Computed values

Within r2SCAN, an In atom (neighbours O at 2.02, 2.07, 2.08 and 2.10 Å; nearest metal Zn at 3.20 Å; 4.49 Å from the defect) at an O vacancy holding one H (charge 0; as H on metal; the missing O was bonded to 1 In and 2 Zn; nearest metals Zn at 1.3 Å, Zn at 2.1 Å, In at 2.1 Å, Ga at 3.1 Å and Zn at 3.7 Å) in low-density amorphous structure of InGaZnO4 at 5.53 grams per cubic centimetre (remark: a learned potential made the glass; it may ionize in a larger cell; this form is never the stable one in HSE06) is found to have a s-orbital spin population in the atom's PAW sphere of 0.005 electrons, a p contribution to the atom's net spin in its projector augmented-wave (PAW) sphere of 0.001 electrons and a net spin of d character in the atom's projector augmented-wave sphere of 0.000 electrons.